Simulation summary

DyVO₄ [I4₁/amd] | r2SCAN meta-GGA (remark: 4f levels left out) | mean binding energy of lithium atoms occupying interstitial voids: 1.31 eV per atom | ΔV/V_0 on Li insertion: 5.0 % | average open-circuit voltage (OCV) for Li insertion: 1.31 V | lithium uptake in atoms per formula unit: 1 | energy above the convex hull of competing phases when fully loaded with lithium: 71 meV/atom
Li₂Ti₃O₆ [C2/m], element: Li | r2SCAN meta-GGA | mean binding energy of lithium atoms occupying interstitial voids: 1.65 eV per atom | average open-circuit voltage (OCV) for Li insertion: 1.65 V | ΔV/V_0 on Li insertion: -0.3 % | energy above the convex hull of competing phases when fully loaded with lithium: 26 meV/atom | maximum lattice strain upon complete lithium intercalation: 1.1 %
Y₂Cr₃O₁₂ [R32], element: Li | r2SCAN+U | mean binding energy of lithium atoms occupying interstitial voids: 3.00 eV per atom | average open-circuit voltage (OCV) for Li insertion: 3.00 V | ΔV/V_0 on Li insertion: -25.4 % | lithium uptake in atoms per formula unit: 3 | energy above the convex hull of competing phases when fully loaded with lithium: 103 meV/atom
CoSnF₈ [P1̄], element: Li | r2SCAN+U | mean binding energy of lithium atoms occupying interstitial voids: 6.95 eV per atom | average open-circuit voltage (OCV) for Li insertion: 6.95 V | ΔV/V_0 on Li insertion: 25.7 % | lithium uptake in atoms per formula unit: 1 | energy above the convex hull of competing phases when fully loaded with lithium: 18 meV/atom
V₂F₉ [P1], element: Li | r2SCAN+U | mean binding energy of lithium atoms occupying interstitial voids: 5.27 eV per atom | average open-circuit voltage (OCV) for Li insertion: 5.27 V | ΔV/V_0 on Li insertion: 2.1 % | lithium uptake in atoms per formula unit: 1 | energy above the convex hull of competing phases when fully loaded with lithium: -4 meV/atom
scheelite-type CaMoO4 [I41/a], element: Li | r2SCAN+U | mean binding energy of lithium atoms occupying interstitial voids: 1.62 eV per atom | average open-circuit voltage (OCV) for Li insertion: 1.62 V | ΔV/V_0 on Li insertion: 14.5 % | lithium uptake in atoms per formula unit: 2 | energy above the convex hull of competing phases when fully loaded with lithium: 43 meV/atom
HgMoF₆ [R3̄], element: Li | r2SCAN+U | mean binding energy of lithium atoms occupying interstitial voids: 3.80 eV per atom | average open-circuit voltage (OCV) for Li insertion: 3.80 V | ΔV/V_0 on Li insertion: 27.5 % | lithium uptake in atoms per formula unit: 2 | energy above the convex hull of competing phases when fully loaded with lithium: 80 meV/atom
GdCrO4 [I41/a], element: Li | r2SCAN+U | mean binding energy of lithium atoms occupying interstitial voids: 2.47 eV per atom | average open-circuit voltage (OCV) for Li insertion: 2.47 V | ΔV/V_0 on Li insertion: 19.0 % | energy above the convex hull of competing phases when fully loaded with lithium: 104 meV/atom
CrV₂O₇ [P1̄], element: Li | r2SCAN meta-GGA | mean binding energy of lithium atoms occupying interstitial voids: 3.96 eV per atom | average open-circuit voltage (OCV) for Li insertion: 3.96 V | ΔV/V_0 on Li insertion: 0.1 % | energy above the convex hull of competing phases when fully loaded with lithium: 20 meV/atom | average Li intercalation voltage: 3.96 V
LuCu6O8Cl [Fm-3m] | r2SCAN meta-GGA | mean binding energy of lithium atoms occupying interstitial voids: 2.24 eV per atom | ΔV/V_0 on Li insertion: 5.8 % | average open-circuit voltage (OCV) for Li insertion: 2.24 V | lithium uptake in atoms per formula unit: 1 | energy above the convex hull of competing phases when fully loaded with lithium: 37 meV/atom
NiMoF₆ [R3̄], element: Li | r2SCAN+U | mean binding energy of lithium atoms occupying interstitial voids: 3.71 eV per atom | average open-circuit voltage (OCV) for Li insertion: 3.71 V | ΔV/V_0 on Li insertion: 4.1 % | lithium uptake in atoms per formula unit: 1 | energy above the convex hull of competing phases when fully loaded with lithium: 17 meV/atom
Mo₃O₆(PO₄)₂ [C2], element: Li | r2SCAN+U | mean binding energy of lithium atoms occupying interstitial voids: 3.74 eV per atom | average open-circuit voltage (OCV) for Li insertion: 3.74 V | ΔV/V_0 on Li insertion: 7.9 % | lithium uptake in atoms per formula unit: 2 | energy above the convex hull of competing phases when fully loaded with lithium: 40 meV/atom
MnO₂ [P6₃/m], element: Li | r2SCAN+U | mean binding energy of lithium atoms occupying interstitial voids: 3.37 eV per atom | average open-circuit voltage (OCV) for Li insertion: 3.37 V | ΔV/V_0 on Li insertion: 7.3 % | lithium uptake in atoms per formula unit: 0.33 | energy above the convex hull of competing phases when fully loaded with lithium: 39 meV/atom
Li₄Ti₃O₈ [F222], element: Li | r2SCAN meta-GGA | mean binding energy of lithium atoms occupying interstitial voids: 2.14 eV per atom | average open-circuit voltage (OCV) for Li insertion: 2.14 V | ΔV/V_0 on Li insertion: 0.8 % | energy above the convex hull of competing phases when fully loaded with lithium: 3 meV/atom
VO(AsO₄) [P4/n], element: Li | r2SCAN+U+rVV10 | mean binding energy of lithium atoms occupying interstitial voids: 3.56 eV per atom | average open-circuit voltage (OCV) for Li insertion: 3.56 V | ΔV/V_0 on Li insertion: 13.2 % | lithium uptake in atoms per formula unit: 1 | energy above the convex hull of competing phases when fully loaded with lithium: 35 meV/atom
Ca₂Ni₃Mn₂O₁₂ [C2/m], element: Li | r2SCAN+U | mean binding energy of lithium atoms occupying interstitial voids: 3.93 eV per atom | average open-circuit voltage (OCV) for Li insertion: 3.93 V | ΔV/V_0 on Li insertion: 3.6 % | lithium uptake in atoms per formula unit: 1 | energy above the convex hull of competing phases when fully loaded with lithium: 27 meV/atom
SrMn(AsO₄)₂ [P3̄], element: Li | r2SCAN+U | mean binding energy of lithium atoms occupying interstitial voids: 3.74 eV per atom | average open-circuit voltage (OCV) for Li insertion: 3.74 V | ΔV/V_0 on Li insertion: 10.9 % | lithium uptake in atoms per formula unit: 2 | energy above the convex hull of competing phases when fully loaded with lithium: 12 meV/atom
AlCrO₃(AsO₄) [P1], element: Li | r2SCAN meta-GGA | mean binding energy of lithium atoms occupying interstitial voids: 3.87 eV per atom | average open-circuit voltage (OCV) for Li insertion: 3.87 V | ΔV/V_0 on Li insertion: -2.6 % | lithium uptake in atoms per formula unit: 1 | energy above the convex hull of competing phases when fully loaded with lithium: 49 meV/atom
FeRh₂O₆ [P4₂/mnm], element: Li | r2SCAN+U | mean binding energy of lithium atoms occupying interstitial voids: 2.98 eV per atom | average open-circuit voltage (OCV) for Li insertion: 2.98 V | ΔV/V_0 on Li insertion: 11.1 % | lithium uptake in atoms per formula unit: 2 | energy above the convex hull of competing phases when fully loaded with lithium: 85 meV/atom
CoF₄ [R3̄], element: Li | r2SCAN+U | mean binding energy of lithium atoms occupying interstitial voids: 6.52 eV per atom | average open-circuit voltage (OCV) for Li insertion: 6.52 V | ΔV/V_0 on Li insertion: 0.8 % | energy above the convex hull of competing phases when fully loaded with lithium: 39 meV/atom | average Li intercalation voltage: 6.52 V
MnF₄ [Pmmn], element: Li | r2SCAN+U | mean binding energy of lithium atoms occupying interstitial voids: 5.67 eV per atom | average open-circuit voltage (OCV) for Li insertion: 5.67 V | ΔV/V_0 on Li insertion: 9.3 % | lithium uptake in atoms per formula unit: 0.5 | energy above the convex hull of competing phases when fully loaded with lithium: 25 meV/atom
NpNiGa₅ [P4/mmm] | r2SCAN meta-GGA | mean binding energy of lithium atoms occupying interstitial voids: 0.06 eV per atom | ΔV/V_0 on Li insertion: 7.5 % | average open-circuit voltage (OCV) for Li insertion: 0.06 V | energy above the convex hull of competing phases when fully loaded with lithium: 56 meV/atom | average Li intercalation voltage: 0.06 V
MgCr₂O₇ [C2], element: Li | r2SCAN meta-GGA | mean binding energy of lithium atoms occupying interstitial voids: 3.18 eV per atom | average open-circuit voltage (OCV) for Li insertion: 3.18 V | ΔV/V_0 on Li insertion: -1.5 % | energy above the convex hull of competing phases when fully loaded with lithium: 84 meV/atom | average Li intercalation voltage: 3.18 V
CdFeF₆ [P1̄], element: Li | r2SCAN+U | mean binding energy of lithium atoms occupying interstitial voids: 6.28 eV per atom | average open-circuit voltage (OCV) for Li insertion: 6.28 V | ΔV/V_0 on Li insertion: 6.7 % | lithium uptake in atoms per formula unit: 1 | energy above the convex hull of competing phases when fully loaded with lithium: 29 meV/atom
CuCr₂O₇ [P1], element: Li | r2SCAN+U | mean binding energy of lithium atoms occupying interstitial voids: 3.96 eV per atom | average open-circuit voltage (OCV) for Li insertion: 3.96 V | ΔV/V_0 on Li insertion: -4.8 % | lithium uptake in atoms per formula unit: 1 | energy above the convex hull of competing phases when fully loaded with lithium: 38 meV/atom
CaMnF₆ [R3̄], element: Li | r2SCAN+U | mean binding energy of lithium atoms occupying interstitial voids: 4.26 eV per atom | average open-circuit voltage (OCV) for Li insertion: 4.26 V | ΔV/V_0 on Li insertion: 6.3 % | lithium uptake in atoms per formula unit: 1 | energy above the convex hull of competing phases when fully loaded with lithium: 53 meV/atom
FeCrVO₇ [P1], element: Li | r2SCAN+U | mean binding energy of lithium atoms occupying interstitial voids: 3.75 eV per atom | average open-circuit voltage (OCV) for Li insertion: 3.75 V | ΔV/V_0 on Li insertion: -3.9 % | lithium uptake in atoms per formula unit: 1 | energy above the convex hull of competing phases when fully loaded with lithium: 47 meV/atom
CrAs2O7 [C2], element: Li | r2SCAN meta-GGA | mean binding energy of lithium atoms occupying interstitial voids: 4.73 eV per atom | average open-circuit voltage (OCV) for Li insertion: 4.73 V | ΔV/V_0 on Li insertion: 4.9 % | lithium uptake in atoms per formula unit: 1 | energy above the convex hull of competing phases when fully loaded with lithium: -13 meV/atom
NiVO₄ [Cmcm], element: Li | PBE+U | mean binding energy of lithium atoms occupying interstitial voids: 4.66 eV per atom | average open-circuit voltage (OCV) for Li insertion: 4.66 V | ΔV/V_0 on Li insertion: 5.2 % | lithium uptake in atoms per formula unit: 1
MnF₃ [C222₁], element: Li | r2SCAN+U | mean binding energy of lithium atoms occupying interstitial voids: 4.49 eV per atom | average open-circuit voltage (OCV) for Li insertion: 4.49 V | ΔV/V_0 on Li insertion: 8.8 % | energy above the convex hull of competing phases when fully loaded with lithium: 10 meV/atom | average Li intercalation voltage: 4.49 V
Ca₂MoO₄ [C2/m], element: Li | r2SCAN meta-GGA | mean binding energy of lithium atoms occupying interstitial voids: 1.14 eV per atom | average open-circuit voltage (OCV) for Li insertion: 1.14 V | ΔV/V_0 on Li insertion: -3.6 % | lithium uptake in atoms per formula unit: 1 | energy above the convex hull of competing phases when fully loaded with lithium: 139 meV/atom
SrNiOsO₆ [P312], element: Li | r2SCAN+U | mean binding energy of lithium atoms occupying interstitial voids: 2.84 eV per atom | average open-circuit voltage (OCV) for Li insertion: 2.84 V | ΔV/V_0 on Li insertion: 4.8 % | lithium uptake in atoms per formula unit: 1 | energy above the convex hull of competing phases when fully loaded with lithium: 77 meV/atom